DFT results

Task: estimate the LAK on r²SCAN geometries result for a Zn atom (bonded to 6 O; 3.65 Å from the defect) at interstitial H (charge -1; as H on metal; nearest metals Zn at 1.7 Å, In at 1.9 Å, Zn at 2.6 Å, Ga at 2.8 Å and Ga at 3.0 Å) in a-InGaZnO4 model prepared by cooling at 270 K/ps (remark: such values missed their lab check; a learned potential made the glass; usually not the lowest form at this charge).
Answer: quadrupole coupling C_Q of ⁶⁷Zn -23.7 MHz